We ran TASK on monoclinic Sr2CAs2BrI (Cm) and found that its calculated smallest direct gap is 1.876 eV.